DD-r2SCAN run on 4H-SiC, complex formed by B incorporated on the Si sublattice and Be incorporated on the Si sublattice, minimum-energy configuration at every charge state (remark: not checked against measurements) finished: relaxation volume in charge state 0 = -5.5 Å^3, slope of the defect formation energy versus biaxial strain in the (001) plane (tensile positive) for charge state 0 = 197 meV/%, strain derivative of the defect formation energy for uniaxial stress along [100] (tensile strain positive), charge state 0, minimum over defect orientations = 29 meV/%, strain sensitivity of the defect formation energy under [100] uniaxial tensile stress, signed maximum over orientations (q = 0) = 125 meV/%